Computed values

With r2SCAN+U, we obtain for triclinic K4NaCaNi6O12 in P1, no. 1 (remark: the magnetic order is undecided) an energy by which FM order is favored over the best competing order of -21 meV per magnetic atom.